{"compound": "Hf3Ta3Ti2 intermetallic", "space_group": "Pmmm", "system": "superlattice, 1/1 stacking", "method": "DFT (LDA)", "density of states N(E) averaged over approximately EF ± 0.4 eV [states/eV per atom]": 1.765, "largest local spin magnetic moment μ_spin [Bohr magnetons]": 0.000}
{"compound": "Sb2Se2Te", "system": "two-dimensional structure, bilayer, parallel stacking, Se over Te", "method": "PBE+D3(BJ)", "bilayer binding energy [J/m²]": 0.247}
{"compound": "SrMgF4", "space_group": "P4/mmm", "method": "DFT (LDA)", "effective mass of electrons [m_0]": 0.51}
{"compound": "palladium tin telluride PdSnTe2", "space_group": "P2_1/m", "method": "r²SCAN+rVV10", "remark": "doubtful: it includes the strain energy of another functional's geometry", "formation energy per atom [eV atom⁻¹]": -0.22}
{"compound": "calcium scandium rhenium oxide Ca2ScReO6", "space_group": "Fm-3m", "method": "AM05", "remark": "doubtful", "largest local spin magnetic moment μ_spin [Bohr magnetons]": 0.001}
{"compound": "InSn intermetallic", "space_group": "P4/mmm", "system": "superlattice, 1/1 stacking", "method": "DFT (r2SCAN)", "ρ × λ parallel to the c axis [10⁻¹⁶ Ω m²]": 7.667}
{"compound": "IrCu3 intermetallic", "space_group": "R-3m", "method": "DFT (PBE)", "formation energy per atom [eV atom⁻¹]": 0.06}
{"compound": "C15 HfV2", "space_group": "Fd-3m", "method": "SCAN", "remark": "doubtful: it includes the strain energy of another functional's geometry", "formation energy per atom [eV atom⁻¹]": 0.04}
{"compound": "NbRu2Al intermetallic", "space_group": "P4/mmm", "method": "revPBE", "remark": "doubtful: the average over energy may be far from the value at the Fermi level itself, and can even change the other way", "density of states N(E) averaged over approximately EF ± 0.4 eV [states/eV per atom]": 0.333}
{"compound": "zirconium hafnium tantalum germanide Zr2HfTaGe4", "space_group": "Pmmm", "system": "superlattice, 1/1 stacking", "method": "DFT (PBEsol)", "density of states N(E) averaged over approximately EF ± 0.4 eV [states/eV per atom]": 0.471}
{"compound": "HgZnSeS", "space_group": "P3m1", "method": "rev-vdW-DF2", "theoretical electronic band gap [eV]": 0.16}
{"compound": "Bi2SeTe2", "system": "two-dimensional structure, 180°-twisted bilayer, Te-on-Se stacking", "method": "DFT (LDA)", "theoretical lowest direct band-gap energy E_dir [eV]": 0.727}
{"compound": "InGaSe2", "system": "sheet", "method": "DFT (LDA)", "theoretical electronic band gap [eV]": 1.68}
{"compound": "In2AlGaPAs3", "space_group": "R3m", "system": "superlattice, 1/1 stacking", "method": "hybrid DFT (HSE06)", "theoretical electronic band gap [eV]": 0.72}
{"compound": "FeCo2Ni intermetallic", "space_group": "P4/mmm", "method": "DFT (r2SCAN)", "density of states N(E) averaged over approximately EF ± 0.4 eV [states/eV per atom]": 0.690, "spin polarisation in the vicinity of the Fermi level [%]": -65.95, "largest local spin magnetic moment μ_spin [Bohr magnetons]": 3.070}
{"compound": "tin sulfide SnS2", "system": "two-dimensional structure, bilayer, parallel stacking, S above subsurface S", "method": "HSEsol", "theoretical lowest direct band-gap energy E_dir [eV]": 2.509}
{"compound": "AlGaNAs", "space_group": "Pmm2", "method": "PBE+D3", "theoretical electronic band gap [eV]": 0.00}
{"compound": "GeSi3", "space_group": "P3m1", "method": "hybrid DFT (HSE06)", "theoretical electronic band gap [eV]": 0.99}
{"compound": "cesium potassium tin phosphide CsKSn2P2", "space_group": "P3m1", "system": "superlattice, 1/1 stacking", "method": "DFT (r2SCAN)", "hole eff. mass (directional harmonic avg.) [m_0]": 0.472}
{"compound": "WSTe", "system": "two-dimensional structure, bilayer, parallel stacking, S over W", "method": "DFT (LDA)", "bilayer binding energy [J/m²]": 0.235}
{"compound": "NbNBr", "system": "sheet, two layers, parallel, Br over N", "method": "PBE+D3(BJ)", "length of lattice vector a [Å]": 3.295, "average nearest-neighbour interatomic distance [Å]": 2.279, "separation of the outermost nuclei along the surface normal [Å]": 8.613, "interlayer separation d (center to center) [Å]": 5.879}
{"compound": "InBiPBr", "system": "two-dimensional structure, bilayer, parallel stacking, Bi over Br", "method": "DFT (LDA)", "remark": "doubtful", "density of states N(E) averaged over approximately EF ± 0.2 eV [states/eV per atom]": 0.198}
{"compound": "HfSTe", "system": "two-dimensional structure, bilayer, 180° twist, S on top of S", "method": "optB86b-vdW", "theoretical electronic band gap [eV]": 0.00}
{"compound": "gallium antimonide GaSb", "system": "two-dimensional structure", "method": "r²SCAN+D3(BJ)", "formation energy per atom [eV atom⁻¹]": 0.28}
{"compound": "Al3P2As", "space_group": "Cm", "method": "MS2", "hole eff. mass (directional harmonic avg.) [m_0]": 0.405}
{"compound": "Mn2Pt3Ni3 intermetallic", "space_group": "Pmmm", "method": "DFT (PBEsol)", "magnetization M [Bohr magnetons per atom]": 1.13}
{"compound": "HfSeTe", "system": "two-dimensional structure, bilayer, parallel stacking, Te over Te", "method": "vdW-DF2", "remark": "doubtful", "VBM depth below vacuum [eV]": 5.35}
{"compound": "molybdenum nitride MoN", "space_group": "P6_3/mmc", "method": "DFT (LDA)", "length of lattice vector a [Å]": 2.820, "c [Å]": 11.26, "theoretical density [g/cm³]": 9.420, "average nearest-neighbour interatomic distance [Å]": 2.137, "mean interatomic distance between molybdenum and its 6 nearest neighbouring atoms [Å]": 2.152, "measured": "MoN (hexagonal): density = 9.2 g/cm³ (298 K)"}
{"compound": "mercury magnesium selenide HgMgSe2", "space_group": "P6_3mc", "method": "MS2", "hole eff. mass (directional harmonic avg.) [m_0]": 0.171}
{"compound": "CuAgPdSn intermetallic", "space_group": "Pm", "system": "superlattice, 1/1 stacking", "method": "DFT (PBEsol)", "formation energy per atom [eV atom⁻¹]": -0.20}
{"compound": "Pt4GeSi3", "space_group": "Pm", "method": "DFT (LDA)", "theoretical electronic band gap [eV]": 0.00}
{"compound": "Hf4CN", "space_group": "Cmmm", "system": "superlattice, 1/1 stacking", "method": "DFT (PBE)", "density of states N(E) averaged over approximately EF ± 0.4 eV [states/eV per atom]": 0.477}